Simulation summary

| Compound | Space group | Functional | Result |
|---|---|---|---|
| Ti$_{3}$Ir$_{2}$In$_{3}$ | P$\bar{6}$2m, hexagonal | LDA | volume per atom 16.9 Å³/atom |
| chalcopyrite CuGaS2 | I-42d | HSE | E$_{f}$ -0.74 eV per atom |
| Lu$_{2}$HfN$_{3}$ | P$\bar{3}$m1, trigonal | PET-OMat-S (machine-learned potential) | volume per atom 12.7 Å³/atom |
| HfPt3Zr4N2 | Fmmm | GGA-PBEsol | E$_{f}$ -0.55 eV per atom |